DFT results

Compound & Symmetry & System & Functional & Result \\
\hline
MoCr3Al2C2 & P3m1 & - & r2SCAN & elastic constant C33 376.7 GPa; elastic constant C44 148.7 GPa; Poisson's ratio (Hill average) 0.217; longitudinal speed of sound in a polycrystal 8.153 km/s; transverse speed of sound in a polycrystal 4.902 km/s; elastic Debye temperature 715.0 K \\
NiCs2TeO6 & P-3m1 & on the lattice of Cs2PdTeO6 & PBEsol & elastic constant C33 195.1 GPa; elastic constant C44 10.76 GPa; Poisson's ratio (Hill average) 0.248; longitudinal speed of sound in a polycrystal 3.341 km/s; transverse speed of sound in a polycrystal 1.935 km/s; elastic Debye temperature 239.9 K \\
Zn2Au5Mg & I4/mmm & on the lattice of MgAu5Ag2 & PBEsol & elastic constant C33 116.1 GPa; elastic constant C44 25.91 GPa; Poisson's ratio (Hill average) 0.413; longitudinal speed of sound in a polycrystal 3.104 km/s; transverse speed of sound in a polycrystal 1.195 km/s; elastic Debye temperature 157.6 K \\
ScNaTe2 & P6_3/mmc & - & r2SCAN & elastic constant C33 61.89 GPa; elastic constant C44 9.51 GPa; Poisson's ratio (Hill average) 0.297; longitudinal speed of sound in a polycrystal 3.561 km/s; transverse speed of sound in a polycrystal 1.914 km/s; elastic Debye temperature 206.1 K \\
Ga6NiSr & P4/mmm & - & HSE06 & elastic constant C33 144.9 GPa; elastic constant C44 29.44 GPa; Poisson's ratio (Hill average) 0.275; longitudinal speed of sound in a polycrystal 4.355 km/s; transverse speed of sound in a polycrystal 2.427 km/s; elastic Debye temperature 304.2 K \\
W5Ta2 & R-3m & - & r2SCAN & elastic constant C33 417.3 GPa; elastic constant C44 137.2 GPa; Poisson's ratio (Hill average) 0.309; longitudinal speed of sound in a polycrystal 4.942 km/s; transverse speed of sound in a polycrystal 2.600 km/s; elastic Debye temperature 340.7 K \\
V3Ta4 & P6/mmm & - & PBEsol & elastic constant C33 345.9 GPa; elastic constant C44 67.39 GPa; Poisson's ratio (Hill average) 0.361; longitudinal speed of sound in a polycrystal 4.693 km/s; transverse speed of sound in a polycrystal 2.187 km/s; elastic Debye temperature 292.0 K \\
Bi3Cd4K & P4/mmm & - & PBEsol & elastic constant C33 41.05 GPa; elastic constant C44 0.78 GPa; Poisson's ratio (Hill average) 0.458 \\